First-principles data

Q: What does rVV10 give for NbHfSe4 [P-3m1]?
A: The elastic stiffness c33 is 49.68 GPa, the elastic stiffness c44 is 13.85 GPa and the Hill-averaged Poisson ratio is 0.234.

Task: estimate the PBEsol result for CuBaPS4 [I-4].
Answer: elastic stiffness c33 32.57 GPa, elastic stiffness c44 9.27 GPa, Hill-averaged Poisson ratio 0.360, longitudinal sound speed in the polycrystalline material 3.861 km s⁻¹, polycrystalline transverse sound velocity 1.804 km s⁻¹ and elastic Debye temperature θD 205.8 K

Task: estimate the PBEsol result for SnY3Mg2 [P-3m1].
Answer: elastic stiffness c33 121.9 GPa, elastic stiffness c44 25.37 GPa, Hill-averaged Poisson ratio 0.276, longitudinal sound speed in the polycrystalline material 4.438 km s⁻¹, polycrystalline transverse sound velocity 2.469 km s⁻¹ and elastic Debye temperature θD 277.2 K

Task: estimate the r²SCAN result for LuNiGa5 [P4/mmm].
Answer: elastic stiffness c33 176.0 GPa, elastic stiffness c44 39.98 GPa, Hill-averaged Poisson ratio 0.270, longitudinal sound speed in the polycrystalline material 4.401 km s⁻¹, polycrystalline transverse sound velocity 2.469 km s⁻¹ and elastic Debye temperature θD 320.9 K

Task: estimate the AM05 result for KHCl2 [R-3m] (on the lattice of KHBr2).
Answer: elastic stiffness c33 13.30 GPa, elastic stiffness c44 1.83 GPa, Hill-averaged Poisson ratio 0.205, longitudinal sound speed in the polycrystalline material 2.289 km s⁻¹, polycrystalline transverse sound velocity 1.395 km s⁻¹ and elastic Debye temperature θD 136.5 K

Task: estimate the PBEsol result for MgZn4S3Se2 [R3m].
Answer: elastic stiffness c33 122.0 GPa, elastic stiffness c44 23.11 GPa, Hill-averaged Poisson ratio 0.321, longitudinal sound speed in the polycrystalline material 4.970 km s⁻¹, polycrystalline transverse sound velocity 2.554 km s⁻¹ and elastic Debye temperature θD 308.1 K

Task: estimate the r²SCAN result for PbSrF6 [R-3].
Answer: elastic stiffness c33 132.5 GPa, elastic stiffness c44 13.52 GPa, Hill-averaged Poisson ratio 0.303, longitudinal sound speed in the polycrystalline material 3.622 km s⁻¹, polycrystalline transverse sound velocity 1.924 km s⁻¹ and elastic Debye temperature θD 268.9 K

Q: What does r²SCAN give for In5RhHf [P4/mmm]?
A: The elastic stiffness c33 is 151.9 GPa, the elastic stiffness c44 is 33.90 GPa, the Hill-averaged Poisson ratio is 0.328, the longitudinal sound speed in the polycrystalline material is 3.902 km s⁻¹, the polycrystalline transverse sound velocity is 1.974 km s⁻¹ and the elastic Debye temperature θD is 236.8 K.

Task: estimate the PBEsol result for ZrAu3NaTe4 [P-42m].
Answer: elastic stiffness c33 66.36 GPa, elastic stiffness c44 2.84 GPa and Hill-averaged Poisson ratio 0.418

Task: estimate the PBEsol result for SnCdRb2Te4 [I-42m].
Answer: elastic stiffness c33 44.93 GPa, elastic stiffness c44 7.63 GPa, Hill-averaged Poisson ratio 0.270, longitudinal sound speed in the polycrystalline material 2.384 km s⁻¹, polycrystalline transverse sound velocity 1.339 km s⁻¹ and elastic Debye temperature θD 135.5 K

Task: estimate the PBEsol result for Mg2HgZn2Te5 [I-4m2].
Answer: elastic stiffness c33 57.20 GPa, elastic stiffness c44 20.68 GPa, Hill-averaged Poisson ratio 0.335, longitudinal sound speed in the polycrystalline material 3.435 km s⁻¹, polycrystalline transverse sound velocity 1.711 km s⁻¹ and elastic Debye temperature θD 181.3 K

Task: estimate the HSE06 result for Fe2NbZr3 [P4/mmm].
Answer: elastic stiffness c33 209.3 GPa, elastic stiffness c44 92.74 GPa, Hill-averaged Poisson ratio 0.269, longitudinal sound speed in the polycrystalline material 5.783 km s⁻¹, polycrystalline transverse sound velocity 3.252 km s⁻¹ and elastic Debye temperature θD 416.1 K

Task: estimate the r²SCAN result for Pd5GeP [P4/mmm] (on the lattice of Pd5SnP).
Answer: elastic stiffness c33 188.4 GPa, elastic stiffness c44 32.94 GPa, Hill-averaged Poisson ratio 0.374, longitudinal sound speed in the polycrystalline material 4.380 km s⁻¹, polycrystalline transverse sound velocity 1.962 km s⁻¹ and elastic Debye temperature θD 263.4 K

Q: What does HSE06 give for Mg2ZrRh4Ge [P4/mmm]?
A: The elastic stiffness c33 is 248.9 GPa, the elastic stiffness c44 is 76.65 GPa, the Hill-averaged Poisson ratio is 0.307, the longitudinal sound speed in the polycrystalline material is 5.649 km s⁻¹, the polycrystalline transverse sound velocity is 2.983 km s⁻¹ and the elastic Debye temperature θD is 404.3 K.

Q: What does GFN1-xTB (tight binding) give for 2H-WS2 [P63/mmc] (remark: doubtful: it relaxed to a cell whose proportions differ from the given one's by over 8%)?
A: The elastic stiffness c33 is 81.96 GPa, the elastic stiffness c44 is 12.43 GPa and the Hill-averaged Poisson ratio is 0.256.

Task: estimate the r²SCAN result for Mg3Cd3S4Se2 [P3m1] (on the lattice of Mg3Zn3S4Se2).
Answer: elastic stiffness c33 121.0 GPa, elastic stiffness c44 7.94 GPa, Hill-averaged Poisson ratio 0.455, longitudinal sound speed in the polycrystalline material 4.940 km s⁻¹, polycrystalline transverse sound velocity 1.422 km s⁻¹ and elastic Debye temperature θD 171.9 K

Q: What does r²SCAN give for Zn2Ni4IrCoC2 [I4/mmm]?
A: The elastic stiffness c33 is 501.6 GPa, the elastic stiffness c44 is 73.09 GPa, the Hill-averaged Poisson ratio is 0.329, the longitudinal sound speed in the polycrystalline material is 5.950 km s⁻¹, the polycrystalline transverse sound velocity is 3.002 km s⁻¹ and the elastic Debye temperature θD is 452.8 K.

Task: estimate the r²SCAN result for Sc2AsBi [P4/mmm].
Answer: elastic stiffness c33 169.7 GPa, elastic stiffness c44 34.80 GPa, Hill-averaged Poisson ratio 0.245, longitudinal sound speed in the polycrystalline material 4.607 km s⁻¹, polycrystalline transverse sound velocity 2.678 km s⁻¹ and elastic Debye temperature θD 306.8 K

Q: What does PBEsol give for Ga3Co4Mo [P4/mmm]?
A: The elastic stiffness c33 is 244.4 GPa, the elastic stiffness c44 is 146.0 GPa, the Hill-averaged Poisson ratio is 0.320, the longitudinal sound speed in the polycrystalline material is 5.967 km s⁻¹, the polycrystalline transverse sound velocity is 3.071 km s⁻¹ and the elastic Debye temperature θD is 451.0 K.

Q: What does r²SCAN give for Pd2PtAl5 [I4/mmm] (on the lattice of Al5PtNi2)?
A: The elastic stiffness c33 is 292.5 GPa, the elastic stiffness c44 is 113.9 GPa, the Hill-averaged Poisson ratio is 0.323, the longitudinal sound speed in the polycrystalline material is 6.502 km s⁻¹, the polycrystalline transverse sound velocity is 3.322 km s⁻¹ and the elastic Debye temperature θD is 468.2 K.

Task: estimate the r²SCAN result for Hf5Sb4 [P6_3/mcm].
Answer: elastic stiffness c33 221.8 GPa, elastic stiffness c44 48.77 GPa, Hill-averaged Poisson ratio 0.317, longitudinal sound speed in the polycrystalline material 3.957 km s⁻¹, polycrystalline transverse sound velocity 2.049 km s⁻¹ and elastic Debye temperature θD 245.1 K

Q: What does rVV10 give for SiO2 [P-3m1]?
A: The elastic stiffness c33 is 46.34 GPa, the elastic stiffness c44 is 6.81 GPa and the Hill-averaged Poisson ratio is 0.248.
In the lab, SiO2 (amorphous) shows a Poisson's ratio of 0.17.

Task: estimate the PBEsol result for Al3Se3S [R-3m].
Answer: elastic stiffness c33 121.5 GPa, elastic stiffness c44 13.11 GPa, Hill-averaged Poisson ratio 0.377, longitudinal sound speed in the polycrystalline material 4.894 km s⁻¹, polycrystalline transverse sound velocity 2.175 km s⁻¹ and elastic Debye temperature θD 267.3 K

Task: estimate the HSE06 result for TaSiSe2 [P6_3/mmc].
Answer: elastic stiffness c33 204.8 GPa, elastic stiffness c44 16.91 GPa, Hill-averaged Poisson ratio 0.277, longitudinal sound speed in the polycrystalline material 4.120 km s⁻¹, polycrystalline transverse sound velocity 2.288 km s⁻¹ and elastic Debye temperature θD 275.3 K

Q: What does PBEsol give for Li2Au2La [I4/mmm]?
A: The elastic stiffness c33 is 76.18 GPa, the elastic stiffness c44 is 21.15 GPa, the Hill-averaged Poisson ratio is 0.337, the longitudinal sound speed in the polycrystalline material is 3.019 km s⁻¹, the polycrystalline transverse sound velocity is 1.498 km s⁻¹ and the elastic Debye temperature θD is 182.8 K.

Task: estimate the r²SCAN result for AlTaHf [P6_3/mmc] (on the lattice of TiTaAl).
Answer: elastic stiffness c33 435.4 GPa, elastic stiffness c44 86.35 GPa, Hill-averaged Poisson ratio 0.286, longitudinal sound speed in the polycrystalline material 5.251 km s⁻¹, polycrystalline transverse sound velocity 2.873 km s⁻¹ and elastic Debye temperature θD 374.0 K

Q: What does PBEsol give for CaCuZnGe2 [I-4m2]?
A: The elastic stiffness c33 is 162.5 GPa, the elastic stiffness c44 is 45.20 GPa, the Hill-averaged Poisson ratio is 0.254, the longitudinal sound speed in the polycrystalline material is 4.869 km s⁻¹, the polycrystalline transverse sound velocity is 2.795 km s⁻¹ and the elastic Debye temperature θD is 355.2 K.

Task: estimate the PBEsol result for FeRuSc4 [I422] (at 4 GPa).
Answer: elastic stiffness c33 188.4 GPa, elastic stiffness c44 16.77 GPa, Hill-averaged Poisson ratio 0.372, longitudinal sound speed in the polycrystalline material 5.455 km s⁻¹, polycrystalline transverse sound velocity 2.459 km s⁻¹ and elastic Debye temperature θD 315.9 K

Task: estimate the PBEsol result for PtNb2 [P4/nmm].
Answer: elastic stiffness c33 343.3 GPa, elastic stiffness c44 51.93 GPa, Hill-averaged Poisson ratio 0.365, longitudinal sound speed in the polycrystalline material 4.897 km s⁻¹, polycrystalline transverse sound velocity 2.257 km s⁻¹ and elastic Debye temperature θD 295.4 K

Task: estimate the PBEsol result for NiRb2H4 [I4/mmm].
Answer: elastic stiffness c33 31.91 GPa, elastic stiffness c44 6.98 GPa, Hill-averaged Poisson ratio 0.296, longitudinal sound speed in the polycrystalline material 2.925 km s⁻¹, polycrystalline transverse sound velocity 1.573 km s⁻¹ and elastic Debye temperature θD 195.2 K

Q: What does HSE06 give for Mg4Y3Sr [P4/mmm]?
A: The elastic stiffness c33 is 46.58 GPa, the elastic stiffness c44 is 34.44 GPa, the Hill-averaged Poisson ratio is 0.258, the longitudinal sound speed in the polycrystalline material is 4.510 km s⁻¹, the polycrystalline transverse sound velocity is 2.575 km s⁻¹ and the elastic Debye temperature θD is 274.9 K.

Task: estimate the PBEsol result for Sc2MgGeO6 [R3] (on the lattice of MgSc2HfO6).
Answer: elastic stiffness c33 190.5 GPa, elastic stiffness c44 63.07 GPa, Hill-averaged Poisson ratio 0.247, longitudinal sound speed in the polycrystalline material 7.159 km s⁻¹, polycrystalline transverse sound velocity 4.149 km s⁻¹ and elastic Debye temperature θD 608.0 K